An O atom (bonded to 3 In and 1 Ga; 2.86 Å from the defect) at an O vacancy with one H 4.1 Å away (charge -1; as H on metal; the missing O was bonded to 3 In and 1 Ga; the metals nearest to the vacant site are In at 1.6 Å, In at 1.7 Å, In at 2.5 Å, In at 3.3 Å and In at 3.4 Å) in amorphous In-Ga-Zn-O (In:Ga:Zn = 4:1:1) was studied in HSE06 on r²SCAN geometries (remark: such values missed their lab check; a learned potential made the glass; it may ionize in a larger cell; metals trap two of the electrons, and in HSE06 such forms are almost never as stable as charge +1), where its quadrupole coupling C_Q of ¹⁷O equals 2.49 MHz.
An O atom (bonded to 1 Ga and 2 Zn; 3.69 Å from the defect) at an O vacancy holding two H (charge +2; as one H on metal and a hydroxyl; the missing O was bonded to 3 Ga and 1 Zn; nearest metals Ga at 1.8 Å, Ga at 2.0 Å, Ga at 2.4 Å, Zn at 2.7 Å and Ga at 3.5 Å) in amorphous In-Ga-Zn-O (In:Ga:Zn = 1:4:1) was studied in HSE06 on r²SCAN geometries (remark: such values missed their lab check; a learned potential made the glass), where its quadrupole coupling C_Q of ¹⁷O equals 5.56 MHz.
Within PBEsol, amorphous Ti60W15N25 (melt-quenched) (remark: a learned potential made the glass) is found to have a typical distance from W to the nearest W of 2.67 Å, a typical distance from W to the nearest N of 2.17 Å, a typical distance from W to the nearest Ti of 2.59 Å, a typical distance from N to the nearest N of 2.88 Å, a typical distance from N to the nearest Ti of 2.00 Å and a typical distance from Ti to the nearest Ti of 2.70 Å.
An F atom (bonded to Si of the surface; one of 3 alike) of reacted ClF3 (split into Cl (on Si) and 3 × F (on Si)) on F/Si(100)-(2×1) (1 ML, one F per dimer atom) (adsorbed at an areal density of 0.85/nm²) was studied in PBEsol ΔSCF on r²SCAN+rVV10 geometries (remark: other products may be lower), where its core-level F 1s binding energy (from the vacuum level of the adsorbate-free surface, calibrated to one measured line) equals 692.18 eV.